When H2ILiSe in Pmma is calculated with r2SCAN+rVV10, the mean atoms-in-molecules (AIM) basin volume for Li is 4.1 Å3, the mean atoms-in-molecules (AIM) basin volume for H is 7.3 Å3, the mean atoms-in-molecules (AIM) basin volume for Se is 34.1 Å3 and the mean atoms-in-molecules (AIM) basin volume for I is 50.7 Å3. We ran DFT (r2SCAN) on Ga2O3 in P63/mmc and found that its mean atoms-in-molecules (AIM) basin volume for Ga is 7.5 Å3 and its mean atoms-in-molecules (AIM) basin volume for O is 12.0 Å3.